[transition-state theory on r²SCAN+rVV10] H/Si(001)-(2×1), H-covered everywhere but the reaction site, reaction Si4H10(g) → Si2H5* + Si2H5* (dissociative adsorption) at the two atoms of one dimer (bare Si and bare Si), A = 2.36 nm² per surface cell (remark: this method missed its lab check on barriers; a lower path may exist): log10 of the reaction rate per free site in s⁻¹ from the gas at 1 Torr and 400 °C = -1.0, log10 of the reaction rate per free site in s⁻¹ from the gas at 1 Torr and 600 °C = -0.6, log10 of the reaction rate per free site in s⁻¹ from the gas at 1 Torr and 800 °C = -0.3, log10 of the reaction rate per free site in s⁻¹ from the gas at 1 Torr and 1000 °C = 0.0, log10[k(400 °C)/s⁻¹], starting from the adsorbed state = 7.1, log10[k(600 °C)/s⁻¹], starting from the adsorbed state = 8.7
[transition-state theory on r²SCAN+rVV10] hydroxylated (101) surface of α-cristobalite SiO2, 4.9 OH nm⁻², all single silanols, reaction O-GaMe2* + NH3 → O-GaMe(NH2)* + CH4 (co-reactant's ligand exchange; following O-H* + GaMe3 → O-GaMe2* + CH4; the grafted Ga is bonded to one O and one OH of the surface), A = 1.63 nm² per surface cell (remark: this method missed its lab check on barriers): log10 of the reaction rate per free site in s⁻¹ from the gas at 1 Torr and 300 °C = -0.5, log10 of the reaction rate per free site in s⁻¹ from the gas at 1 Torr and 400 °C = -0.2, log10[k(100 °C)/s⁻¹], starting from the adsorbed state = -4.3, log10[k(200 °C)/s⁻¹], starting from the adsorbed state = -1.0, log10[k(300 °C)/s⁻¹], starting from the adsorbed state = 1.1, log10[k(400 °C)/s⁻¹], starting from the adsorbed state = 2.6